DFT results

| Crystal | System | Theory | Remark | Internuclear distance r between the attacked indium and the leaving oxygen [angstrom] | Distance from the molecule-derived attacking H to the attacked In site [angstrom] | r(attacking H···transferred H) [angstrom] | Separation between the departing oxygen and the hydrogen being transferred [angstrom] |
|---|---|---|---|---|---|---|---|
| amorphous In2O3 network | reaction In-O + H2 → In-H + H-O of one molecule with one In-O bond, at one 2.05 Å bond picked for a low product, with the attacked In bonded to 5 O, and the leaving O to 3 In at angles of 100° and 141° to the bond, with the molecule beside it, before it reacts | r²SCAN+rVV10 | a learned potential made the glass | 2.08 | 2.55 | 0.75 | 1.97 |